{"compound": "gas-phase reaction CBr⁻ → C⁻ + Br", "method": "ωB97M-V//ωB97X-D3(BJ)", "remark": "not checked against measurements", "dissociation energy at 0 K [eV]": 3.45}
{"compound": "LaOs4Sb12", "space_group": "Im-3", "system": "r2SCAN structure", "method": "r2SCAN meta-GGA", "Sharvin conductance per unit area through the (001) plane [×10¹⁵ S/m²]": 0.200, "Sharvin conductance per unit area through the (110) plane [×10¹⁵ S/m²]": 0.208, "Sharvin conductance per unit area through the (111) plane [×10¹⁵ S/m²]": 0.214}
{"compound": "vapor-phase conversion of RhCl(PF3) into Rh(SiH2Cl)Cl2(PF3) via SiH2Cl2 oxidative addition", "method": "PBE0-D3(BJ)//ωB97X-D3(BJ)", "remark": "the same calculation in ωB97M-V missed its lab check on activation energies", "relative enthalpy ΔH of the singlet TS in step 2 of 2 at 298 K (separated reactants as zero) [kJ/mol]": -88.3}
{"compound": "the reaction NH3* → NH2* + H* on Co/Si-terminated CoSi2(110)", "method": "rev-vdW-DF2", "remark": "this method missed its lab check", "energy barrier for the surface reaction from the adsorbed initial state [eV]": 1.01, "energy of the activated complex relative to the reactant in the gas phase [eV]": -0.02}
{"compound": "Ga2MgSc2", "space_group": "No. 127", "system": "r²SCAN geometry", "method": "r2SCAN + spin-orbit coupling", "Sharvin conductance per unit area through the (001) plane [×10¹⁵ S/m²]": 0.553, "Sharvin conductance per unit area through the (100) plane [×10¹⁵ S/m²]": 0.353, "Sharvin conductance per unit area through the (110) plane [×10¹⁵ S/m²]": 0.350, "Sharvin conductance per unit area through the (101) plane [×10¹⁵ S/m²]": 0.537, "Sharvin conductance per unit area through the (111) plane [×10¹⁵ S/m²]": 0.516}
{"compound": "gas-phase dissociation Ru(OMe)2⁺ → Ru(OMe) + OCH3⁺ (rearranged)", "method": "ωB97M-V//ωB97X-D3(BJ)", "remark": "not checked against measurements; a ground state's spin is unsure", "dissociation energy at 0 K [eV]": 2.78}
{"compound": "hcp Ru(0001) / B20 PtAl(001) junction", "system": "stacking from bottom to top, 15:4 coincidence cell, strain ≤ 1%, close-packed rows rotated by 7° from one crystal to the next", "method": "r2SCAN meta-GGA", "remark": "an idealized interface", "Q_Bader/A of the lower Ru [e/nm²]": -1.9, "net charge per unit area of the upper PtAl from Bader analysis [e/nm²]": 1.9}
{"compound": "diamond cubic silicon", "system": "Al-Al pair (Al_Si–Al_Si), charge -1, spin 1/2, about D3d symmetry, nucleus: Si with 4 Si at 2.35 to 2.36 Å, 7.59 Å from the atom with the most spin, mean of 6 alike", "method": "DD-PBE0 on HSE06 geometries", "remark": "the isotropic part lacks core polarization", "isotropic hyperfine interaction with the ²⁹Si nucleus [MHz]": -2.45, "²⁹Si anisotropic hyperfine parameter b (with A∥ = a + 2b) [MHz]": -0.91}
{"compound": "Co substituting for Al at the Σ5 (310)[001] symmetric tilt grain boundary in NiAl with the CsCl structure", "system": "solute on the roomiest Al site, 0.78 nm² of boundary per solute atom", "method": "r2SCAN meta-GGA", "remark": "not checked against measurements", "segregation energy E_seg (zero: solute substituting in bulk NiAl, negative: bound) [eV]": 0.05}
{"compound": "surface reaction RhCl3* + AlH2* ⟶ AlH2Cl* + RhCl2* on the Al/Rh-terminated RhAl(110) slab", "method": "optB88-vdW//rev-vdW-DF2", "remark": "this method puts whole depositions too far uphill", "ΔE_rxn (species adsorbed separately) [eV]": -1.45}
{"compound": "diamond (carbon)", "system": "H on a lattice site (H_C)", "method": "DD-RSH-CAM", "remark": "this method missed its lab check", "donor level (+/0) above Ev [eV]": 0.74, "donor level (+/0) below Ec [eV]": 4.82, "acceptor level (0/-) above Ev [eV]": 2.56, "acceptor level (0/-) below Ec [eV]": 3.00, "double acceptor level (-/2-) above Ev [eV]": 4.66, "double acceptor level (-/2-) below Ec [eV]": 0.90}
{"compound": "near-interface trivalent silicon (two N back bonds, one O back bond), Si2N2O on Si(001)", "system": "3.4 Å into the amorphous Si2N2O from interface 2, total charge 0, reaction: Si-H → bare Si + H on a nearby anion", "method": "r2SCAN meta-GGA", "remark": "one path at one site in one model; a route with other bond changes is lower; not checked against measurements", "forward reaction barrier [eV]": 2.97, "reverse barrier [eV]": 0.35}
{"compound": "gas-phase dissociative electron attachment e⁻ + InMe(OMe) → InMe⁻ + OCH3", "method": "PBE0-D3(BJ)//ωB97X-D3(BJ)", "remark": "not checked against measurements", "reaction threshold energy from thermochemistry at 0 K [eV]": 1.54}
{"compound": "unpassivated monoclinic HfO2(-111) surface", "system": "reaction Hf(NEtMe)4 → Hf(NEtMe)3* + NEtMe* (dissociative adsorption), slab model with a 1.31 nm² lateral cell", "method": "r2SCAN+rVV10", "ZPE correction to the reaction energy, separated reactants → product [eV]": 0.05}
{"compound": "dried amorphous SiO2, with strained, exposed Si and 1.4 free OH per nm²", "system": "surface O atom (bonded to Si, and to Xe of the adsorbate; 0.8 Å below the adsorbate-free surface's top heavy atom) beside reacted XeF2 (split into FXe (on O) and F (on Si)), coverage 0.69 per nm²", "method": "r2SCAN+rVV10", "remark": "one small patch, and a learned potential made the glass; the surface is metastable, as it has a lower form; other products may be lower", "O–Si bond length [Å]": 1.63, "r(O_surf–Xe_ads) [Å]": 2.03}
{"compound": "the reaction SiCl2I2* → SiCl2I* + I* on Si-terminated IrSi(011) (axes b < a < c)", "method": "harmonic transition-state theory on optB88-vdW//rev-vdW-DF2", "remark": "the same calculation in rev-vdW-DF2 missed its lab check on barriers; DFT didn't follow the whole path", "log₁₀ of the forward rate constant kf (s⁻¹) at 200 °C": 11.3, "log₁₀ of the forward rate constant kf (s⁻¹) at 300 °C": 11.5, "log₁₀ of the forward rate constant kf (s⁻¹) at 400 °C": 11.7, "log₁₀(k_−1/s⁻¹), reverse step, per site with θ = 1 for each reacting adsorbate, T = 300 °C": -3.4, "log10 of the reactive sticking probability at 300 °C": 0.0}
{"compound": "silicon nitride wet-etch step in which aqueous F⁻ with NH4⁺ breaks the Si-N bond of the model cluster Si(NH2)2(OH)-NHSiH3", "system": "1 M pre-complexed etchant, +3 explicit H2O, associative route", "method": "B3LYP-D4/C-PCM", "remark": "this method missed its lab check; probably overstates the barrier, as another protonated group would leave first; ωB97M-V's Si-N barriers are far below those from measured etch rates", "ΔG(lower → upper point) at T = 25 °C using the barrier-determining pair from ωB97M-V [kJ/mol]": 45.8}
{"compound": "a single Cu adatom on one layer of pseudomorphic Ir on Cu(111)", "method": "RPBE", "remark": "not checked against measurements; probably depends on the cell's size; the added element's arrangement is assumed", "surface migration energy by the hopping mechanism, easiest direction [eV]": 0.110}
{"compound": "Sc-substituted wurtzite GaN (16.7% cation-site substitution)", "system": "(0001) film under 0% biaxial strain, one quasirandom Ga40Sc8N48 supercell, lowest of the unconstrained polarization-reversal paths found, 48 f.u. reversed", "method": "GGA-PBEsol", "remark": "not checked against measurements", "barrier height for polarization switching [meV per formula unit]": 97.5}
{"compound": "bare Co(0001) surface", "system": "surface Co atom (bonded to 9 Co, and to N of the adsorbate; 0.1 Å above the adsorbate-free surface's top heavy atom) beside intact adsorbed aniline, 1.19 nm⁻² coverage", "method": "PBEsol ΔSCF on r2SCAN+rVV10 geometries", "remark": "its lab check passed, but had no case like this; its calibration, in a metal, may not carry over; about the mean of a spin-split line", "BE(Co 2p3/2) relative to the Fermi edge with single-line experimental calibration [eV]": 778.21}
{"compound": "(100)-oriented freestanding β-Ga2O3 (C2/m) film 6 cation layers thick", "system": "Miller indices based on a 12.2 × 3.0 × 5.8 Å unit cell, relaxed in-plane lattice constants, areas taken before relaxation, unpassivated", "method": "r2SCAN+rVV10", "remark": "this method missed its lab check", "interlayer relaxation between cation layers 1 and 2 relative to the bulk (numbered from the surface, averaged over both faces) [%]": 0.6, "interlayer relaxation between cation layers 2 and 3 relative to the bulk (numbered from the surface, averaged over both faces) [%]": 0.3, "interlayer relaxation between cation layers 3 and 4 relative to the bulk (numbered from the surface, averaged over both faces) [%]": 0.7}
{"compound": "SiC* → C* + Si* on the Al-terminated (110) surface of Al3Ti", "method": "optB88-vdW//rev-vdW-DF2", "remark": "not checked against measurements", "ΔE_rxn (species adsorbed separately) [eV]": 0.65}
{"compound": "zinc blende Ge0.5Si0.5", "system": "Mn at the Si position (Mn_Si)", "method": "r2SCAN meta-GGA", "no. of unpaired electrons for defect charge 0": 3, "no. of unpaired electrons for defect charge -1": 4, "no. of unpaired electrons for defect charge -2": 5, "on-site magnetic moment of Mn in the 0 charge state, integrated over the PAW sphere [μB]": 3.65, "on-site magnetic moment of Mn in the -1 charge state, integrated over the PAW sphere [μB]": 3.81, "on-site magnetic moment of Mn in the -2 charge state, integrated over the PAW sphere [μB]": 3.99}
{"compound": "strontium- and tin-codoped wurtzite GaN, with 25% and 25% of cation sites occupied, respectively", "system": "zero stress, single Ga24Sr12Sn12N48 SQS, homogeneous polarization switching via the nonpolar h-BN-like phase", "method": "GGA-PBEsol", "remark": "not checked against measurements; a structure has almost no gap, so the k-mesh may be too coarse; an electronic state is unsure", "barrier height for polarization switching [meV per formula unit]": 255.0, "ΔE between final and initial polarization states, E_final − E_initial, with dopants kept on their original sites [meV per formula unit]": -4.4}
{"compound": "gas-phase dissociative ionization e⁻ + SiPhF2 → SiPhF⁺ + F + 2 e⁻", "method": "r2SCAN-D4//ωB97X-D3(BJ)", "remark": "not checked against measurements", "reaction threshold energy from thermochemistry at 0 K [eV]": 13.37}
{"compound": "reaction Ru(C2H5)(Cp)* → Ru(Cp)* + C2H5* on Ru(10-11)", "method": "harmonic transition-state theory on rev-vdW-DF2", "remark": "this method missed its lab check on barriers; the barrier may be far too high, as the path may not begin at the reactant's lowest pose", "log₁₀ of the forward rate constant kf (s⁻¹) at 200 °C": 4.3, "log₁₀ of the forward rate constant kf (s⁻¹) at 300 °C": 5.9, "log₁₀ of the forward rate constant kf (s⁻¹) at 400 °C": 6.9, "log₁₀(k_−1/s⁻¹), reverse step, per site with θ = 1 for each reacting adsorbate, T = 300 °C": 2.2}
{"compound": "O_N in the TiN(001)–m-HfO2(010)–TiN(001) capacitor stack", "system": "located in the electrode at a distance of 4.2 Å from interface #2, CN = 6 (Ti), areal concentration 9.4×10¹³ cm⁻²", "method": "HSE06 hybrid DFT", "remark": "one site in one model", "qB(O), the net Bader charge [e]": -1.49}
{"compound": "F-covered monoclinic HfO2(-111), 18.3 F atoms/nm²", "system": "top Hf atom (originally bonded to already come out onto the surface, 6.3 Å from its site, and has 6 F) carrying 4 hfac (the surface has 4 F fewer), rebuilt surface, 1.31 nm² simulation cell", "method": "r2SCAN+rVV10", "remark": "crowded by its periodic images; the surface has many rebuilt forms, and lower ones may exist; the surface is metastable, as it has a lower form", "Bader atomic charge of Hf [e]": 2.85, "Q_Bader(ligands, total) [e]": -2.78, "outward movement of the Hf atom [Å]": 1.01, "shortest Hf-surface bond distance, d_min [Å]": 2.10, "number of surface atoms still bonded to the Hf atom": 1}
{"compound": "interstitial O in amorphous In-Zn oxide (In:Zn = 5:1)", "system": "at a site where it rests at charge 0 as a peroxide ion, with O bonded to In at 2.11 Å, In at 2.17 Å, and O bonded to In at 2.12 Å, In at 2.16 Å, Fermi level at the conduction band minimum, against ½O2", "method": "HSE06 (relaxed in HSE06)", "remark": "a learned potential made the glass; not checked against measurements, and a related check on crystals missed; one site in one model; includes a lasting rearrangement of the glass; a lower form of another sort isn't counted", "energy required to form the defect in charge state -1 [eV]": 1.14}
{"compound": "Hf–O bond cleavage in Hf(OH)2F-OHf(OH)3 (a cluster model of HfO2) by HCl in aqueous solution", "system": "via initial addition of the incoming ligand to the metal, 1 M etchant as a preformed complex, 3 added explicit waters", "method": "ωB97M-V/SMD//B3LYP-D4", "remark": "this method missed its lab check; the metal has fewer neighbors than in many solids, so may react far more easily than its film; the metal may hold too few waters; ωB97M-V's barriers on metals are below measured ones; forms with a further bridge, which can be much lower, were left out", "free energy of activation ΔG_act (25 °C, max. rise from reactants or any prior minimum) [kJ/mol]": 57.3, "per-bond log10 TST rate (rate in s⁻¹) for 1 M preassociated etchant at T = 25 °C": 2.8}
{"compound": "AlTi2N", "space_group": "No. 194", "system": "vacancy-mediated migration of Si, substitutional on the Al site, paired with V_Al", "method": "r2SCAN meta-GGA", "Si magnetic moment at the saddle point [μB]": 0.0, "defect relaxation volume in the saddle-point configuration [Å3]": -2.0, "d_min(Si-Ti) at the TS [Å]": 2.77, "d_min(Si-Al) at the TS [Å]": 2.97}
{"compound": "gas-phase formation of TaHF4 and SiH3SiH2F from TaF5 and Si2H6 via ligand exchange", "method": "PBE0-D3(BJ)//ωB97X-D3(BJ)", "remark": "not checked against measurements", "ΔH‡ (298 K, singlet path, vs. separated reactants) [kJ/mol]": 67.4}